Calculated properties

Compound & Space group & Case & Functional & Result \\
\hline
Co2Ag & I4/mmm & (110) surface, 5.7 Å film & PET-OMat-S (machine-learned potential) & surface energy σ 1.55 J m⁻² \\
Zn₂SiGeAs₄ & I-4 & Ge-site Fe, site fraction 1/4 & r²SCAN+rVV10 & net magnetic moment of the simulation cell (spin only) 4 Bohr magnetons; largest single-site spin moment (m_max) 3.314 Bohr magnetons \\